DFT results

[r²SCAN] Ti3Ni3Rh in P6_3/m: interband ε2 (0.5 eV) = 57, interband ε2 (0.75 eV) = 42, interband ε2 (1 eV) = 33, interband ε2 (1.25 eV) = 32, interband ε2 (1.5 eV) = 31, interband ε2 (2 eV) = 30
[r2SCAN+rVV10 shifted to the HSE06 gap] Cs2BeGeSe4 in Fddd: refractive index at 589 nm (along a) = 2.29, refractive index at 589 nm (along b) = 2.12, refractive index at 589 nm (along c) = 2.12